formula & space group & case & theory & result \\
\hline
Cs$_2$SrPb$_2$Se$_4$ & C2/m & -0.5% (001) biaxial strain & DD-RSH-CAM & calculated band gap 2.11 eV \\
CdRh$_2$Al & Fm$\bar{3}$m & with the lattice vectors of CdRh$_2$In & mBEEF & calculated band gap 0.00 eV \\
LuZr$_3$In$_2$ & P$\bar{3}$m1 & - & r²SCAN & energy of formation -0.33 eV/atom \\
GaGeSb & P$\bar{3}$m1 & - & LDA & elastic Debye temperature 276.8 K \\